According to LDA+U, tetragonal HfTiO₄ (P4̄m2) has a V/N of 10.1 A^3/atom. According to PBEsol, baddeleyite-type TiO₂ (external pressure of 4 GPa) has a longest Ti bond length in the first coordination shell of 2.140 Å and a relative volume variation of -1.966 %.